Simulation summary

Crystal	Space group	Case	experiment	Theory	Remark	Result
LiMg2Pt	No. 225	-0.5% (001) biaxial strain	-	GGA-PBEsol	-	theoretical density 6.474 g/cm^3; nearest-neighbor distance averaged over all atoms 2.754 Å; minimum distance from Pt to its nearest neighbors 2.754 Å; distance from platinum to the furthest atom in its first coordination sphere 2.754 Å; strain component in the direction normal to (001) 0.693 %
S	No. 154	-	S (phase not stated): density 2.1 g/cm³ (293 K, higher of two allotrope values)	r²SCAN+D3(BJ)	-	theoretical density 2.236 g/cm^3; nearest-neighbor distance averaged over all atoms 2.056 Å; a 7.536 Å; minimum pair distance r_min around S sites 2.053 Å
ZnSn3S4	R-3m	-	-	GGA-PBE	-	theoretical density 5.010 g/cm^3; nearest-neighbor distance averaged over all atoms 2.806 Å; a 4.004 Å; unit-cell edge length c 39.36 Å; average of the 6 shortest interatomic distances from the Zn site 2.665 Å
Na3NbO8	No. 121	-	-	r2SCAN meta-GGA	-	theoretical density 3.286 g/cm^3; nearest-neighbor distance averaged over all atoms 1.749 Å; a 6.165 Å; unit-cell edge length c 7.707 Å; average first-shell bond length around the Na site 2.684 Å
L21 CrMn2Al	-	-	-	GGA-PBEsol	doubtful	theoretical density 6.932 g/cm^3; nearest-neighbor distance averaged over all atoms 2.449 Å; a 5.656 Å; average of the 8 shortest interatomic distances from the Mn site 2.449 Å
HfSiC2	P3m1	-	-	r2SCAN meta-GGA	-	theoretical density 7.315 g/cm^3; nearest-neighbor distance averaged over all atoms 1.972 Å; a 3.321 Å; unit-cell edge length c 21.92 Å; average of the 4 shortest interatomic distances from the Hf site 2.118 Å
InVO2S2	No. 65	-	-	GGA-PBE	-	theoretical density 4.637 g/cm^3; nearest-neighbor distance averaged over all atoms 2.082 Å; a 6.578 Å; unit-cell edge length b 8.801 Å; unit-cell edge length c 3.240 Å; average of the 2 shortest interatomic distances from the V site 1.879 Å
In2GaAl3Sb6	P3m1	-	-	GGA-PBE	-	theoretical density 4.779 g/cm^3; nearest-neighbor distance averaged over all atoms 2.726 Å; a 4.482 Å; unit-cell edge length c 22.19 Å; average of the 4 shortest interatomic distances from the Sb site 2.756 Å
AgCrTe2	No. 164	-	-	GGA-PBEsol	-	theoretical density 7.527 g/cm^3; nearest-neighbor distance averaged over all atoms 2.807 Å; a 4.168 Å; unit-cell edge length c 6.086 Å; average of the 8 shortest interatomic distances from the Ag site 2.963 Å
ordered Ti0.25Zr0.75O2	No. 139	-	-	r2SCAN meta-GGA	-	theoretical density 5.894 g/cm^3; nearest-neighbor distance averaged over all atoms 2.145 Å; a 5.023 Å; unit-cell edge length c 10.04 Å; average of the 8 shortest interatomic distances from the Ti site 2.130 Å
SrYCoO4	No. 65	67% unlike-species pairs, Amm2 ordering	-	GGA-PBEsol	-	theoretical density 6.088 g/cm^3; nearest-neighbor distance averaged over all atoms 2.016 Å; a 5.270 Å; unit-cell edge length b 11.79 Å; unit-cell edge length c 5.258 Å
ordered Hf0.5Zr0.5S2	No. 11	-	-	GGA-PBE	-	theoretical density 5.404 g/cm^3; nearest-neighbor distance averaged over all atoms 2.568 Å; a 6.983 Å; unit-cell edge length b 3.828 Å; unit-cell edge length c 9.475 Å; cell angle beta (conventional cell) 105.1 deg
YInAl2N4	No. 160	-	-	GGA-PBEsol	-	theoretical density 5.985 g/cm^3; nearest-neighbor distance averaged over all atoms 2.184 Å; a 3.140 Å; unit-cell edge length c 30.59 Å; average of the 6 shortest interatomic distances from the Al site 2.134 Å
Sr4AsNbO8	No. 12	-	-	GGA-PBE	-	theoretical density 5.027 g/cm^3; nearest-neighbor distance averaged over all atoms 2.159 Å; a 13.45 Å; unit-cell edge length b 4.078 Å; unit-cell edge length c 8.189 Å; cell angle beta (conventional cell) 108.0 deg
GeInSbSe4	I-4m2	-	-	DFT-LDA	-	theoretical density 6.135 g/cm^3; nearest-neighbor distance averaged over all atoms 2.751 Å; a 5.572 Å; unit-cell edge length c 10.90 Å; average of the 6 shortest interatomic distances from the In site 2.767 Å
BiTaSe4	No. 65	-	-	GGA-PBEsol	-	theoretical density 7.104 g/cm^3; nearest-neighbor distance averaged over all atoms 2.596 Å; a 9.262 Å; unit-cell edge length b 9.362 Å; unit-cell edge length c 3.805 Å; average of the 6 shortest interatomic distances from the Ta site 2.557 Å